Calculated properties

crystal, symmetry, system, method, specific surface energy [J/m^2]
TcHg₁₀MgSe₄S₈, "P1, No. 1", (100) facet, r²SCAN+rVV10, 0.37
TaMgN₂, "I4₁/amd, No. 141", (100) facet, DFT-r2SCAN, 1.47
Cs3BiO, P31, (0001) surface, r²SCAN+rVV10, 0.23
CaSiN2, I-42d, (301) surface, DFT-r2SCAN, 1.91